Task: estimate the r2SCAN+rVV10 result for the etch step (*O)Si(OH)3 + HF(g) → *OH + SiF(OH)3(g) (HF breaking the last Si-O back bond; once the site has reacted with 2 H2O) on a-SiO2 surface with OH coverage of 4.1 nm⁻² (initial coordination shell of the reacting Si: 4 O at 1.61, 1.61, 1.63 and 1.65 Å, scissile bond 1.63 Å, supercell area 1.45 nm²) (remark: one patch of a glass that a learned potential made; one site of one small amorphous model; the surface is metastable, as it has a lower form).
Answer: change in perpendicular dipole moment per cell from the starting surface to the end of the step (positive towards the vacuum, any evolved gas removed) 0.17 e Å

Q: What does transition-state theory on optB88-vdW//r2SCAN+rVV10 give for HfCl4 adsorbed on a full inhibitor layer of HCOOH (bound by HCOOH → CHO2* + ½ H2; 7.6 per nm²) on clean (0001) surface of ruthenium (cell footprint 1.57 nm², gas pressure set to 10 Pa) (remark: not checked against measurements; with estimated vibrations)?
A: The log10 θeq of the intact molecule at 250 °C, neglecting reactions is -5.8.

Task: estimate the transition-state theory on HSE06-D3(BJ)//r2SCAN+rVV10 result for the reaction [C2H5O]* + HfI4 → I* + [C2H5O]HfI3 at a full inhibitor layer of ethanol (bound by EtOH + OH* → C2H5O* + H2O; 5.9 per nm²) on amorphous HfO2 with 6.7 OH per nm² (1.19 nm² cell, gas at 10 Pa) (remark: not checked against measurements; from a constrained structure, not a true saddle; one patch of a glass that a learned potential made; the products lie above the transition state; with estimated vibrations).
Answer: kB T² d ln k/dT for the reaction from the adsorbed state at 250 °C 0.17 eV, log k (base 10, k in s⁻¹) for the surface reaction from the adsorbed state at 250 °C 10.4 and log10 of the reactive sticking probability at 250 °C 0.0

Task: estimate the r2SCAN meta-GGA result for a Ga atom (neighbours O at 1.95, 1.97, 2.05, 2.07 and 2.07 Å; H at 1.70 Å; nearest metal Ga at 3.02 Å; 1.7 Å from the defect) at interstitial H (charge -1; as H on metal; nearest metals Ga at 1.7 Å, Zn at 1.8 Å, Ga at 2.9 Å, Zn at 2.9 Å and Ga at 3.2 Å) in a-InGaZnO4 (remark: not checked against measurements; a learned potential made the glass; usually not the lowest form at this charge; without the cell's charged background, about 0.2 eV higher per unit of positive charge; with the core hole its sign may differ).
Answer: initial-state contribution to the Ga 1s binding energy shift from the average over Ga atoms in the defect-free film -0.09 eV and Ga 1s binding energy shift without final-state effects, relative to the same atom in the absence of the defect -0.20 eV

Task: estimate the r2SCAN+rVV10 result for the etch step *Ti + *OH + HBr(g) → *Ti-Br + H2O(g) (HBr turning OH into H2O; once the site has reacted with 1 HBr) on adsorbate-free rutile-type TiO2(110) (lateral cell area of 1.15 nm²) (remark: not checked against measurements; no saddle was found; sensitive to the slab's thickness).
Answer: reaction barrier with respect to the path's starting point 0.00 eV

Q: What does harmonic transition-state theory on r2SCAN+rVV10//rev-vdW-DF2 give for the reaction MoCl5* → MoCl4* + Cl* on Mo(110) precovered with 10.7 O per nm² (1.12 nm² cell) (remark: the same calculation in rev-vdW-DF2 missed its lab check on clean surfaces' barriers; the layer rearranges into a higher form than its reference, and a lower one may exist; it may split as it lands; the layer has a lower arrangement that the search missed; further bonds break past the saddle)?
A: The log10 kf(200 °C) in s⁻¹ is 6.1, the log10 kf(300 °C) in s⁻¹ is 7.3 and the log10 kf(400 °C) in s⁻¹ is 8.1.

Task: estimate the r2SCAN molecular dynamics result for the recoil ejection of Br from the surface of Si(100)-2×1 fully covered by Br-Si-Si-Br dimers (individual trajectory of bromine recoiling perpendicularly outward from the very top of the slab, initial kinetic energy 4.879 eV, 1 Br–Si bond to the surface, 0 K, 1.18 nm² cell).
Answer: surface-normal KE of Br (t = 16.14 fs) 4.00 eV, surface-normal KE of Br (t = 34.81 fs) 2.77 eV, surface-normal KE of Br (t = 53.45 fs) 1.85 eV, surface-normal KE of Br (t = 81.28 fs) 0.97 eV and surface-normal KE of Br (t = 121.02 fs) 0.59 eV